Task: estimate the r²SCAN+rVV10 on rescaled rev-vdW-DF2 geometries result for an atomic N overlayer on the mixed Al–Ir-terminated (110) facet of IrAl (N areal density 5.9 atoms nm⁻²) (remark: the same calculation in rev-vdW-DF2 missed its lab check on pure metals; the layer reconstructs the surface, and other reconstructions may be lower; metastable, as a structure with two adatoms bonded lies lower).
Answer: mean adsorption energy per N atom (N taken from gaseous NH3 minus 3/2 H2, negative if exothermic) 1.31 eV

Task: estimate the rev-vdW-DF2 result for a layer of atomic N on the ferromagnetic Ni(111) surface (4.2 N atoms/nm²) (remark: this method missed its lab check on pure metals).
Answer: mean adsorption energy per N atom (N taken from gaseous NH3 minus 3/2 H2, negative if exothermic) 0.59 eV

Q: What does RPBE on rescaled rev-vdW-DF2 geometries give for atomic N adsorbed as a layer on the Si-terminated (011) face of IrSi (b shortest, c longest axis, N at 5.1 atoms/nm²) (remark: the same calculation in rev-vdW-DF2 missed its lab check on pure metals; the layer reconstructs the surface, and other reconstructions may be lower; metastable, as a structure with two adatoms bonded lies lower)?
A: The mean adsorption energy per N atom (N taken from gaseous NH3 minus 3/2 H2, negative if exothermic) is 1.96 eV.

Task: estimate the BEEF-vdW on rescaled rev-vdW-DF2 geometries result for a layer of atomic N on stepped Rh(211) (N areal density 9.9 atoms nm⁻²) (remark: the same calculation in rev-vdW-DF2 missed its lab check on pure metals; metastable, as a structure with two adatoms bonded lies lower).
Answer: mean adsorption energy per N atom (N taken from gaseous NH3 minus 3/2 H2, negative if exothermic) 1.06 eV

Q: What does rev-vdW-DF2 give for a layer of atomic N on the Cu(100) surface (5.1 N atoms/nm²) (remark: this method missed its lab check on pure metals; metastable, as a structure with two adatoms bonded lies lower)?
A: The mean adsorption energy per N atom (N taken from gaseous NH3 minus 3/2 H2, negative if exothermic) is 1.29 eV.